Within r2SCAN meta-GGA, Pd12Sb3Sn [P4/mmm] is found to have a theoretical band-gap energy of 0.0 eV.